DFT results

Q: What does PET-OMAD-S (machine-learned potential) give for LiZnSn [F-43m]?
A: The longitudinal wave speed c$_{L}$ in a polycrystal is 3.196 km s⁻¹, the transverse sound velocity v$_{t}$ of the polycrystalline aggregate is 1.467 km s⁻¹ and the Θ$_{D}$ (elastic) is 185.8 K.

Q: What does MACE-MPA-0 (machine-learned potential) give for SrCaAuSb [F-43m]?
A: The longitudinal wave speed c$_{L}$ in a polycrystal is 3.139 km s⁻¹, the transverse sound velocity v$_{t}$ of the polycrystalline aggregate is 1.714 km s⁻¹ and the Θ$_{D}$ (elastic) is 185.2 K.

Task: estimate the DFT-r2SCAN result for AgInTeSe [P1, #1].
Answer: longitudinal wave speed c$_{L}$ in a polycrystal 3.145 km s⁻¹, transverse sound velocity v$_{t}$ of the polycrystalline aggregate 1.651 km s⁻¹ and Θ$_{D}$ (elastic) 187.9 K

Q: What does PET-OMAD-S (machine-learned potential) give for B2 CoGa [Pm-3m] (at 3 GPa)?
A: The longitudinal wave speed c$_{L}$ in a polycrystal is 5.470 km s⁻¹, the transverse sound velocity v$_{t}$ of the polycrystalline aggregate is 2.635 km s⁻¹ and the Θ$_{D}$ (elastic) is 393.2 K.

Q: What does DFT-PBEsol give for ordered CrSn$_{1.5}$Ge$_{0.5}$ [Amm2, #38] (remark: doubtful: it relaxed to a cell whose proportions differ from the given one's by over 8%)?
A: The longitudinal wave speed c$_{L}$ in a polycrystal is 4.950 km s⁻¹, the transverse sound velocity v$_{t}$ of the polycrystalline aggregate is 2.839 km s⁻¹ and the Θ$_{D}$ (elastic) is 364.1 K.

Task: estimate the DFT-r2SCAN result for Nb$_{6}$BiSb [Pm$\bar{3}$, #200].
Answer: longitudinal wave speed c$_{L}$ in a polycrystal 5.358 km s⁻¹, transverse sound velocity v$_{t}$ of the polycrystalline aggregate 2.857 km s⁻¹ and Θ$_{D}$ (elastic) 357.6 K

Q: What does DFT-PBEsol give for Hf$_{2}$TiSb [P4/mmm, #123]?
A: The longitudinal wave speed c$_{L}$ in a polycrystal is 4.247 km s⁻¹, the transverse sound velocity v$_{t}$ of the polycrystalline aggregate is 2.280 km s⁻¹ and the Θ$_{D}$ (elastic) is 279.5 K.

Task: estimate the DFT-r2SCAN result for SrEuIr4Ge4 [Cmmm].
Answer: longitudinal wave speed c$_{L}$ in a polycrystal 4.334 km s⁻¹, transverse sound velocity v$_{t}$ of the polycrystalline aggregate 2.579 km s⁻¹ and Θ$_{D}$ (elastic) 320.4 K

Q: What does MACE-MPA-0 (machine-learned potential) give for TiNbMo$_{4}$ [F$\bar{4}$3m, #216]?
A: The longitudinal wave speed c$_{L}$ in a polycrystal is 5.954 km s⁻¹, the transverse sound velocity v$_{t}$ of the polycrystalline aggregate is 2.899 km s⁻¹ and the Θ$_{D}$ (elastic) is 378.5 K.

Q: What does DFT-PBEsol give for ordered AlAs$_{0.75}$Sb$_{0.25}$ [Amm2, #38]?
A: The longitudinal wave speed c$_{L}$ in a polycrystal is 5.439 km s⁻¹, the transverse sound velocity v$_{t}$ of the polycrystalline aggregate is 3.059 km s⁻¹ and the Θ$_{D}$ (elastic) is 349.6 K.

Q: What does PET-MAD-S 1.6 (machine-learned potential) give for B$_{8}$As$_{7}$P [P3m1, #156]?
A: The longitudinal wave speed c$_{L}$ in a polycrystal is 7.785 km s⁻¹, the transverse sound velocity v$_{t}$ of the polycrystalline aggregate is 4.997 km s⁻¹ and the Θ$_{D}$ (elastic) is 687.1 K.

Q: What does DFT-PBEsol give for Mo$_{2}$WH$_{3}$ [Cmcm, #63]?
A: The longitudinal wave speed c$_{L}$ in a polycrystal is 6.477 km s⁻¹, the transverse sound velocity v$_{t}$ of the polycrystalline aggregate is 3.674 km s⁻¹ and the Θ$_{D}$ (elastic) is 593.1 K.

Task: estimate the DFT-HSE06 result for ZrPtCoZn [I$\bar{4}$m2, #119].
Answer: longitudinal wave speed c$_{L}$ in a polycrystal 4.557 km s⁻¹, transverse sound velocity v$_{t}$ of the polycrystalline aggregate 2.242 km s⁻¹ and Θ$_{D}$ (elastic) 299.4 K

Task: estimate the DFT-PBEsol result for ordered GaAs$_{0.8}$P$_{0.2}$ [Imm2, #44].
Answer: longitudinal wave speed c$_{L}$ in a polycrystal 5.092 km s⁻¹, transverse sound velocity v$_{t}$ of the polycrystalline aggregate 2.973 km s⁻¹ and Θ$_{D}$ (elastic) 349.8 K

Q: What does DFT-HSE06 give for Na$_{2}$LiAgAu$_{2}$C$_{6}$ [C2, #5]?
A: The longitudinal wave speed c$_{L}$ in a polycrystal is 3.722 km s⁻¹, the transverse sound velocity v$_{t}$ of the polycrystalline aggregate is 1.993 km s⁻¹ and the Θ$_{D}$ (elastic) is 243.2 K.

Task: estimate the DFT (LDA) result for MgBeSi2As4 [I-4].
Answer: longitudinal wave speed c$_{L}$ in a polycrystal 5.720 km s⁻¹, transverse sound velocity v$_{t}$ of the polycrystalline aggregate 3.196 km s⁻¹ and Θ$_{D}$ (elastic) 386.7 K

Task: estimate the DFT-HSE06 result for GaAl3N3P [Amm2].
Answer: longitudinal wave speed c$_{L}$ in a polycrystal 8.754 km s⁻¹, transverse sound velocity v$_{t}$ of the polycrystalline aggregate 4.991 km s⁻¹ and Θ$_{D}$ (elastic) 707.2 K

Q: What does DFT-PBEsol give for La2PdSn3 [Cm]?
A: The longitudinal wave speed c$_{L}$ in a polycrystal is 3.786 km s⁻¹, the transverse sound velocity v$_{t}$ of the polycrystalline aggregate is 1.958 km s⁻¹ and the Θ$_{D}$ (elastic) is 221.1 K.

Task: estimate the DFT-PBEsol result for LaYSbSe [P2/m].
Answer: longitudinal wave speed c$_{L}$ in a polycrystal 4.340 km s⁻¹, transverse sound velocity v$_{t}$ of the polycrystalline aggregate 2.434 km s⁻¹ and Θ$_{D}$ (elastic) 264.8 K

Q: What does DFT-PBEsol give for Sc$_{2}$Cu$_{2}$GeSn [P3m1, #156]?
A: The longitudinal wave speed c$_{L}$ in a polycrystal is 5.423 km s⁻¹, the transverse sound velocity v$_{t}$ of the polycrystalline aggregate is 3.191 km s⁻¹ and the Θ$_{D}$ (elastic) is 407.6 K.

Task: estimate the DFT-PBEsol result for MgPtZn [Pm, #6].
Answer: longitudinal wave speed c$_{L}$ in a polycrystal 4.142 km s⁻¹, transverse sound velocity v$_{t}$ of the polycrystalline aggregate 2.042 km s⁻¹ and Θ$_{D}$ (elastic) 275.9 K

Task: estimate the DFT-PBEsol result for Sc$_{6}$Ir$_{3}$CuAg$_{2}$ [Immm, #71].
Answer: longitudinal wave speed c$_{L}$ in a polycrystal 4.596 km s⁻¹, transverse sound velocity v$_{t}$ of the polycrystalline aggregate 2.157 km s⁻¹ and Θ$_{D}$ (elastic) 280.4 K

Q: What does DFT-PBEsol give for YAuNi [Imma, #74]?
A: The longitudinal wave speed c$_{L}$ in a polycrystal is 4.264 km s⁻¹, the transverse sound velocity v$_{t}$ of the polycrystalline aggregate is 2.152 km s⁻¹ and the Θ$_{D}$ (elastic) is 276.8 K.

Task: estimate the SevenNet-0 (machine-learned potential) result for Ca$_{4}$Au$_{4}$BiSb$_{3}$ [P$\bar{4}$3m, #215].
Answer: longitudinal wave speed c$_{L}$ in a polycrystal 3.026 km s⁻¹, transverse sound velocity v$_{t}$ of the polycrystalline aggregate 1.353 km s⁻¹ and Θ$_{D}$ (elastic) 151.3 K